DFT results

Ti-site co-substituted CaTiO3 perovskite (1 Y + 1 Ta, 8-f.u. cell), lowest arrangement found, stress-free, space group P1, pseudocubic axes a ≤ b ≤ c / DFT (PBEsol) (remark: not checked against measurements; the cell is polar, so this may be a frozen ferroelectric's response; includes local shifts around the defects) / P_ion (formal charges) 6.3 μC/cm2
rutile TiO2 with 1 Hf for Ti in 16 formula units, stress-free, space group Fmmm, the ideal rutile cell's axes a ≤ b / DFT-LDA (remark: not checked against measurements; functionals disagree on whether it's polar; undoped rutile TiO2 comes out much too soft; includes local shifts around the defects) / P_ion (formal charges) 0.0 μC/cm2
Al-doped rutile TiO2 with 1 Al replacing Ti and 1 interstitial H per 16 formula units, lowest arrangement found, stress-free, space group P1, the ideal rutile cell's axes a ≤ b / r²SCAN+rVV10 (remark: not checked against measurements; the rutile cell can't hold a distortion that may lower it; the cell is polar, so this may be a frozen ferroelectric's response; undoped rutile TiO2 comes out much too soft; includes local shifts around the defects) / P_ion (formal charges) 6.0 μC/cm2
rutile-type TiO2, (110) film strained 50% of the way to the lattice of RuO2, space group Cmm2, the ideal rutile cell's axes a ≤ b / DFT (PBEsol) (remark: not checked against measurements; functionals disagree on how polar it is; the cell is polar, so this may be a frozen ferroelectric's response; undoped rutile TiO2 comes out much too soft) / P_ion (formal charges) 21.7 μC/cm2
anatase TiO2 supercell of 16 formula units with 1 Y and 1 Ta substituting for Ti, lowest arrangement found, stress-free, space group P1, the ideal anatase cell's axes a ≤ b / r²SCAN+rVV10 (remark: not checked against measurements; the cell is polar, so this may be a frozen ferroelectric's response; includes local shifts around the defects) / P_ion (formal charges) 2.3 μC/cm2
perovskite-phase SrTiO3 with 2 neodymium substituted for strontium and 1 strontium vacancy for every 4 formula units, lowest arrangement found, stress-free, space group Cm, pseudocubic axes a ≤ b ≤ c / r²SCAN+rVV10 (remark: not checked against measurements; the cell is polar, so this may be a frozen ferroelectric's response; omits the quantum motion that keeps real SrTiO3 non-polar; includes local shifts around the defects) / P_ion (formal charges) 7.9 μC/cm2
perovskite SrTiO3/CaTiO3 (110) superlattice, 1 and 1 cation planes in turn, stress-free, space group P42mc, pseudocubic axes a ≤ b / DFT-LDA (remark: not checked against measurements; the cell is polar, so this may be a frozen ferroelectric's response; omits the quantum motion that keeps real SrTiO3 non-polar) / P_ion (formal charges) 23.8 μC/cm2
perovskite SrTiO3 with 1 In for Ti and 1 Nb for Ti in 4 formula units, lowest arrangement found, stress-free, space group P1, pseudocubic axes a ≤ b ≤ c / DFT-LDA (remark: not checked against measurements; functionals disagree on how polar it is; the cell is polar, so this may be a frozen ferroelectric's response; omits the quantum motion that keeps real SrTiO3 non-polar; includes local shifts around the defects) / P_ion (formal charges) 6.3 μC/cm2
rutile TiO2, (111) film clamped to the lattice of IrO2, space group C2/m, the ideal rutile cell's axes a ≤ b / r²SCAN+rVV10 (remark: not checked against measurements; functionals disagree on whether it's polar; its symmetry isn't settled; undoped rutile TiO2 comes out much too soft) / P_ion (formal charges) 0.0 μC/cm2
SrTiO3-based perovskite alloy with 1 Nb on the Ti sublattice and 1 N on the O sublattice per 4 formula units, lowest arrangement found, stress-free, space group P1, pseudocubic axes a ≤ b ≤ c / DFT (PBEsol) (remark: not checked against measurements; functionals disagree on whether it's polar; the cell is polar, so this may be a frozen ferroelectric's response; omits the quantum motion that keeps real SrTiO3 non-polar; includes local shifts around the defects) / P_ion (formal charges) 19.7 μC/cm2
rutile TiO2 with 1 Pb for Ti and 1 O vacancy in 12 formula units, lowest arrangement found, stress-free, space group Pm, the ideal rutile cell's axes a ≤ b / r²SCAN+rVV10 (remark: not checked against measurements; the rutile cell is partly reconstructed; the rutile cell can't hold a distortion that may lower it; the cell is polar, so this may be a frozen ferroelectric's response; undoped rutile TiO2 comes out much too soft; includes local shifts around the defects) / P_ion (formal charges) 15.1 μC/cm2
anatase TiO2 supercell of 8 formula units with 1 Mg and 2 Ta substituting for Ti, lowest arrangement found, stress-free, space group Cm, the ideal anatase cell's axes a ≤ b / DFT (PBEsol) (remark: not checked against measurements; the cell is polar, so this may be a frozen ferroelectric's response; includes local shifts around the defects) / P_ion (formal charges) 2.5 μC/cm2
rutile TiO2 with 1 Al for Ti and 1 F for O in 8 formula units, lowest arrangement found, (110) film at -2% biaxial strain, space group Cm, the ideal rutile cell's axes a ≤ b / r²SCAN+rVV10 (remark: not checked against measurements; the cell is polar, so this may be a frozen ferroelectric's response; undoped rutile TiO2 comes out much too soft; includes local shifts around the defects) / P_ion (formal charges) 12.1 μC/cm2
perovskite SrTiO3 with 1 Zr for Ti in 4 formula units, (111) film clamped to the lattice of SrRuO3, space group P1, pseudocubic axes a ≤ b ≤ c / DFT (PBEsol) (remark: not checked against measurements; for one orientation of the dopants; the cell is polar, so this may be a frozen ferroelectric's response; omits the quantum motion that keeps real SrTiO3 non-polar; includes local shifts around the defects) / P_ion (formal charges) 10.9 μC/cm2
rutile TiO2 with 2 Ti replaced by Sn in a supercell of 8 formula units, one quasi-random cell, stress-free, space group P1, the ideal rutile cell's axes a ≤ b / DFT (PBEsol) (remark: not checked against measurements; functionals disagree on how polar it is; the cell is polar, so this may be a frozen ferroelectric's response; undoped rutile TiO2 comes out much too soft; includes local shifts around the defects) / P_ion (formal charges) 9.6 μC/cm2
a (100) superlattice of rutile TiO2 and ZrO2, 3 and 3 cation planes in turn, stress-free, space group P2, the ideal rutile cell's axes / r²SCAN+rVV10 (remark: not checked against measurements; the cell is polar, so this may be a frozen ferroelectric's response; undoped rutile TiO2 comes out much too soft) / P_ion (formal charges) 21.2 μC/cm2
anatase TiO2 supercell of 16 formula units with 1 Ti replaced by Mg and 1 O vacancy, lowest arrangement found, stress-free, space group Pm, the ideal anatase cell's axes a ≤ b / DFT (PBEsol) (remark: not checked against measurements; the cell is polar, so this may be a frozen ferroelectric's response; includes local shifts around the defects) / P_ion (formal charges) 1.6 μC/cm2
perovskite SrTiO3 with 3 Sr replaced by Ba in a supercell of 4 formula units, lowest arrangement found, (001) film at -1% biaxial strain, space group P4mm, pseudocubic axes a ≤ b / DFT-LDA (remark: not checked against measurements; functionals give different space groups; for one orientation of the dopants; the cell is polar, so this may be a frozen ferroelectric's response; omits the quantum motion that keeps real SrTiO3 non-polar; includes local shifts around the defects) / P_ion (formal charges) 16.7 μC/cm2
periodic stack of TiO2 and SiO2 (110) layers sharing one rutile lattice, 2 and 2 cation planes in turn, stress-free, space group Pma2, the ideal rutile cell's axes a ≤ b / DFT (PBEsol) (remark: not checked against measurements; functionals disagree on whether it's polar; the cell is polar, so this may be a frozen ferroelectric's response; undoped rutile TiO2 comes out much too soft) / P_ion (formal charges) 4.4 μC/cm2
Al/Ta co-substituted rutile TiO2 (1 Al and 1 Ta per 8 f.u., each replacing one Ti), lowest arrangement found, (101) film clamped to the lattice of SnO2, space group P1, the ideal rutile cell's axes / r²SCAN+rVV10 (remark: not checked against measurements; for one orientation of the dopants; the cell is polar, so this may be a frozen ferroelectric's response; undoped rutile TiO2 comes out much too soft; includes local shifts around the defects) / P_ion (formal charges) 5.4 μC/cm2
perovskite SrTiO3 with 1 Ti replaced by Zr in a supercell of 4 formula units, (001) film clamped to the lattice of SrMoO3, space group P1, pseudocubic axes a ≤ b / DFT-LDA (remark: not checked against measurements; for one orientation of the dopants; the cell is polar, so this may be a frozen ferroelectric's response; omits the quantum motion that keeps real SrTiO3 non-polar; includes local shifts around the defects) / P_ion (formal charges) 14.5 μC/cm2
SrTiO3 perovskite, (110) film at +3% biaxial strain, space group Cc, pseudocubic axes a ≤ b / DFT-LDA (remark: not checked against measurements; the cell is polar, so this may be a frozen ferroelectric's response; omits the quantum motion that keeps real SrTiO3 non-polar) / P_ion (formal charges) 22.9 μC/cm2
Sc/Mo co-substituted rutile TiO2 (2 Sc and 1 Mo per 8 f.u., each replacing one Ti), lowest arrangement found, stress-free, space group Imm2, the ideal rutile cell's axes a ≤ b / r²SCAN+rVV10 (remark: not checked against measurements; the cell is polar, so this may be a frozen ferroelectric's response; undoped rutile TiO2 comes out much too soft; includes local shifts around the defects) / P_ion (formal charges) 15.5 μC/cm2
perovskite SrTiO3 supercell of 8 formula units with 2 Ti replaced by Y and 1 O removed, lowest arrangement found, stress-free, space group P1, pseudocubic axes a ≤ b ≤ c / DFT-LDA (remark: not checked against measurements; the cell is polar, so this may be a frozen ferroelectric's response; omits the quantum motion that keeps real SrTiO3 non-polar; includes local shifts around the defects) / P_ion (formal charges) 13.7 μC/cm2
perovskite SrTiO3 with 3 Sr replaced by Ba in a supercell of 4 formula units, lowest arrangement found, (001) film clamped to the lattice of LaNiO3, space group P4mm, pseudocubic axes a ≤ b / DFT (PBEsol) (remark: not checked against measurements; for one orientation of the dopants; the cell is polar, so this may be a frozen ferroelectric's response; omits the quantum motion that keeps real SrTiO3 non-polar; includes local shifts around the defects) / P_ion (formal charges) 46.9 μC/cm2
rutile-phase TiO2 containing 2 Al in place of Ti and 1 vacant O site per 16 formula units, lowest arrangement found, (101) film strained 50% of the way to the lattice of RuO2, space group P1, the ideal rutile cell's axes / r²SCAN+rVV10 (remark: not checked against measurements; the rutile cell can't hold a distortion that may lower it; for one orientation of the dopants; the cell is polar, so this may be a frozen ferroelectric's response; undoped rutile TiO2 comes out much too soft; includes local shifts around the defects) / P_ion (formal charges) 7.7 μC/cm2
rutile TiO2 with 2 V for Ti and 2 N for O in 8 formula units, lowest arrangement found, stress-free, space group P1, the ideal rutile cell's axes a ≤ b / r²SCAN+rVV10 (remark: not checked against measurements; the cell is polar, so this may be a frozen ferroelectric's response; undoped rutile TiO2 comes out much too soft; includes local shifts around the defects) / P_ion (formal charges) 36.0 μC/cm2
anatase-type TiO2 with Hf occupying 3 of the Ti sites in 8 formula units, one quasi-random cell, stress-free, space group P2, the ideal anatase cell's axes a ≤ b / DFT (PBEsol) (remark: not checked against measurements; the cell is polar, so this may be a frozen ferroelectric's response; includes local shifts around the defects) / P_ion (formal charges) 1.2 μC/cm2
rutile TiO2 with 1 Ti replaced by Si in a supercell of 8 formula units, (001) film at +2% biaxial strain, space group C2, the ideal rutile cell's axes a ≤ b / r²SCAN+rVV10 (remark: not checked against measurements; functionals disagree on how polar it is; the cell is polar, so this may be a frozen ferroelectric's response; undoped rutile TiO2 comes out much too soft; includes local shifts around the defects) / P_ion (formal charges) 6.0 μC/cm2
rutile-phase TiO2 containing 4 F in place of O and 1 vacant Ti site per 16 formula units, lowest arrangement found, stress-free, space group P1, the ideal rutile cell's axes a ≤ b / DFT-LDA (remark: not checked against measurements; the cell is polar, so this may be a frozen ferroelectric's response; undoped rutile TiO2 comes out much too soft; includes local shifts around the defects) / P_ion (formal charges) 7.6 μC/cm2
anatase-type TiO2 with Hf occupying 4 of the Ti sites in 8 formula units, one quasi-random cell, stress-free, space group P21, the ideal anatase cell's axes a ≤ b / DFT-LDA (remark: not checked against measurements; the cell is polar, so this may be a frozen ferroelectric's response; includes local shifts around the defects) / P_ion (formal charges) 1.5 μC/cm2
perovskite SrTiO3 with 1 Ti replaced by Hf in a supercell of 4 formula units, (110) film at 0% biaxial strain, space group P1, pseudocubic axes a ≤ b / DFT-LDA (remark: not checked against measurements; for one orientation of the dopants; the cell is polar, so this may be a frozen ferroelectric's response; omits the quantum motion that keeps real SrTiO3 non-polar; includes local shifts around the defects) / P_ion (formal charges) 9.3 μC/cm2